Simulation summary

Calculations on polar orthorhombic (Pca21) Hf0.25Zr0.75O2 with Si on 3.12% of the cation sites (stress-free, one quasi-random Zr24Hf7SiO64 cell, single domain, axis 1 the long one and 3 along the polarization as counted from fluorite) with HSE06 (remark: not checked against measurements) yield a piezoelectric constant d33 of -2.2 pm/V, a piezoelectric constant d31 of -6.4 pm/V, a piezoelectric constant d32 of -1.9 pm/V, a piezoelectric constant d15 of -8.1 pm/V, a piezoelectric constant d24 of 8.9 pm/V and a piezoelectric constant d33,f of a clamped film (along c) of -4.13 pm/V. With LDA, we obtain for polar orthorhombic (Pca21) HfO2 with La on 12.5% of the cation sites and F on 6.25% of the anion sites (stress-free, one quasi-random Hf28La4O60F4 cell, single domain, axis 1 the long one and 3 along the polarization as counted from fluorite) (remark: not checked against measurements) a piezoelectric constant d33 of -1.9 pm/V, a piezoelectric constant d31 of -1.8 pm/V, a piezoelectric constant d32 of -1.2 pm/V, a piezoelectric constant d15 of -0.9 pm/V, a piezoelectric constant d24 of 7.4 pm/V and a piezoelectric constant d33,f of a clamped film (along c) of -3.05 pm/V. With r²SCAN+rVV10, we obtain for Al–Gd co-doped polar o-phase Hf0.5Zr0.5O2 (Pca2_1) with Al on 3.12% and Gd on 3.12% of cation sites, compensated by vacancies on 1.56% of O sites (stress-free, one quasi-random Hf15Zr15AlGdO63 cell, single domain, axis 1 the long one and 3 along the polarization as counted from fluorite) (remark: not checked against measurements) a piezoelectric constant d33 of -2.4 pm/V, a piezoelectric constant d31 of -3.0 pm/V, a piezoelectric constant d32 of -2.2 pm/V, a piezoelectric constant d15 of -2.3 pm/V, a piezoelectric constant d24 of 9.5 pm/V and a piezoelectric constant d33,f of a clamped film (along c) of -3.98 pm/V. Calculations on the polar Pca2₁ phase of HfO2 with 3.12 cat.% Sr and 3.12 cat.% W (stress-free, one quasi-random Hf30SrWO64 cell, single domain, axis 1 the long one and 3 along the polarization as counted from fluorite) with r2SCAN (remark: not checked against measurements) yield a piezoelectric constant d33 of -1.8 pm/V, a piezoelectric constant d31 of -6.6 pm/V, a piezoelectric constant d32 of -1.4 pm/V, a piezoelectric constant d15 of -4.4 pm/V, a piezoelectric constant d24 of 7.0 pm/V and a piezoelectric constant d33,f of a clamped film (along c) of -3.82 pm/V. With HSE06, we obtain for polar orthorhombic (Pca21) Hf0.5Zr0.5O2 with Mg on 3.12% of the cation sites, compensating vacancies on 1.56% of the O sites and uncompensated vacancies on 1.56% of the O sites (stress-free, one quasi-random Zr16Hf15MgO62 cell, single domain, axis 1 the long one and 3 along the polarization as counted from fluorite) (remark: not checked against measurements) a piezoelectric constant d33 of -1.3 pm/V, a piezoelectric constant d31 of -2.1 pm/V, a piezoelectric constant d32 of -1.9 pm/V, a piezoelectric constant d15 of -0.3 pm/V, a piezoelectric constant d24 of 11.3 pm/V and a piezoelectric constant d33,f of a clamped film (along c) of -2.33 pm/V. Calculations on polar orthorhombic (Pca21) HfO2 with Al on 3.12% of the cation sites and H on 1.56% of the anion sites (stress-free, one quasi-random Hf31AlO63H cell, single domain, axis 1 the long one and 3 along the polarization as counted from fluorite) with LDA (remark: not checked against measurements) yield a piezoelectric constant d33 of -2.9 pm/V, a piezoelectric constant d31 of -1.6 pm/V, a piezoelectric constant d32 of -1.8 pm/V, a piezoelectric constant d15 of -1.9 pm/V, a piezoelectric constant d24 of 7.5 pm/V and a piezoelectric constant d33,f of a clamped film (along c) of -4.07 pm/V. Calculations on polar orthorhombic (Pca21) Hf0.5Zr0.5O2 with Ca on 3.12% of the cation sites, compensating vacancies on 1.56% of the O sites and uncompensated vacancies on 1.56% of the O sites (stress-free, one quasi-random Zr16Hf15CaO62 cell, single domain, axis 1 the long one and 3 along the polarization as counted from fluorite) with r²SCAN+rVV10 (remark: not checked against measurements) yield a piezoelectric constant d33 of -1.8 pm/V, a piezoelectric constant d31 of -1.4 pm/V, a piezoelectric constant d32 of -2.2 pm/V, a piezoelectric constant d15 of -0.4 pm/V, a piezoelectric constant d24 of 9.3 pm/V and a piezoelectric constant d33,f of a clamped film (along c) of -2.97 pm/V. Calculations on Pca2₁ Hf0.75Zr0.25O2 with 3.12% Ge on the cation sites (stress-free, one quasi-random Hf23Zr8GeO64 cell, single domain, axis 1 the long one and 3 along the polarization as counted from fluorite) with HSE06 (remark: not checked against measurements) yield a piezoelectric constant d33 of -1.8 pm/V, a piezoelectric constant d31 of -6.1 pm/V, a piezoelectric constant d32 of -1.4 pm/V, a piezoelectric constant d15 of -6.0 pm/V, a piezoelectric constant d24 of 6.8 pm/V and a piezoelectric constant d33,f of a clamped film (along c) of -3.66 pm/V. Calculations on polar orthorhombic (Pca21) Hf0.5Zr0.5O2 with Sc on 9.38% of the cation sites and V on 9.38% of the cation sites (stress-free, one quasi-random Hf13Zr13Sc3V3O64 cell, single domain, axis 1 the long one and 3 along the polarization as counted from fluorite) with r2SCAN (remark: not checked against measurements; uncertain, as one strain is very soft; functionals disagree widely) yield a piezoelectric constant d33 of -1.2 pm/V. With PBEsol, we obtain for polar orthorhombic (Pca21) Hf0.5Zr0.5O2 with La on 6.25% of the cation sites, Y on 6.25% of the cation sites and compensating vacancies on 3.12% of the O sites (stress-free, one quasi-random Hf14Zr14La2Y2O62 cell, single domain, axis 1 the long one and 3 along the polarization as counted from fluorite) (remark: not checked against measurements) a piezoelectric constant d33 of -1.7 pm/V, a piezoelectric constant d31 of 0.1 pm/V, a piezoelectric constant d32 of -2.0 pm/V, a piezoelectric constant d15 of 2.2 pm/V, a piezoelectric constant d24 of 10.8 pm/V and a piezoelectric constant d33,f of a clamped film (along c) of -2.43 pm/V. With HSE06, we obtain for wurtzite ZnO with Mn on 33.3% of the cation sites (stress-free, one quasi-random Zn32Mn16O48 cell, single domain) (remark: the same calculation in r2SCAN+rVV10 missed its lab check; an electronic state is unsure) a piezoelectric constant d33 of 13.1 pm/V, a piezoelectric constant d31 of -6.3 pm/V, a piezoelectric constant d15 of -11.4 pm/V and a piezoelectric constant d33,f of a clamped film (along c) of 6.30 pm/V. Calculations on the polar Pca2₁ phase of ZrO2 with 6.25 cat.% Y and 3.12 cat.% W (stress-free, one quasi-random Zr29Y2WO64 cell, single domain, axis 1 the long one and 3 along the polarization as counted from fluorite) with LDA (remark: not checked against measurements) yield a piezoelectric constant d33 of -3.6 pm/V, a piezoelectric constant d31 of -1.1 pm/V, a piezoelectric constant d32 of -2.8 pm/V, a piezoelectric constant d15 of -1.9 pm/V, a piezoelectric constant d24 of 9.4 pm/V and a piezoelectric constant d33,f of a clamped film (along c) of -5.00 pm/V. With PBEsol, we obtain for Ho-doped polar orthorhombic ZrO2 (Pca2₁) with Ho on 18.8% of cation sites and charge-compensating vacancies on 4.69% of O sites (stress-free, one quasi-random Zr26Ho6O61 cell, single domain, axis 1 the long one and 3 along the polarization as counted from fluorite) (remark: not checked against measurements; the polar phase is strongly distorted; a more distorted form of the stress-free polar phase is lower) a piezoelectric constant d33 of -0.7 pm/V, a piezoelectric constant d31 of 5.0 pm/V, a piezoelectric constant d32 of -1.6 pm/V, a piezoelectric constant d15 of 5.6 pm/V, a piezoelectric constant d24 of 15.3 pm/V and a piezoelectric constant d33,f of a clamped film (along c) of -0.03 pm/V. With HSE06, we obtain for Ho-doped polar orthorhombic Hf0.5Zr0.5O2 (Pca2₁) with Ho on 12.5% of cation sites and charge-compensating vacancies on 3.12% of O sites (stress-free, one quasi-random Hf14Zr14Ho4O62 cell, single domain, axis 1 the long one and 3 along the polarization as counted from fluorite) (remark: not checked against measurements; functionals disagree widely) a piezoelectric constant d33 of -0.4 pm/V and a piezoelectric constant d33,f of a clamped film (along c) of -1.00 pm/V. With r2SCAN, we obtain for wurtzite GaN with Ca on 4.17% of the cation sites and Ge on 4.17% of the cation sites (stress-free, one quasi-random Ga44Ca2Ge2N48 cell, single domain) (remark: the same calculation in r2SCAN+rVV10 missed its lab check) a piezoelectric constant d33 of 2.8 pm/V, a piezoelectric constant d31 of -1.5 pm/V, a piezoelectric constant d15 of -3.3 pm/V and a piezoelectric constant d33,f of a clamped film (along c) of 2.06 pm/V. With r2SCAN, we obtain for the polar Pca2₁ phase of ZrO2 with 6.25 cat.% Ca and 12.5 cat.% Nb (stress-free, one quasi-random Zr26Nb4Ca2O64 cell, single domain, axis 1 the long one and 3 along the polarization as counted from fluorite) (remark: not checked against measurements) a piezoelectric constant d33 of -1.1 pm/V, a piezoelectric constant d31 of -6.3 pm/V, a piezoelectric constant d32 of -3.2 pm/V, a piezoelectric constant d15 of -3.5 pm/V, a piezoelectric constant d24 of 14.4 pm/V and a piezoelectric constant d33,f of a clamped film (along c) of -3.75 pm/V.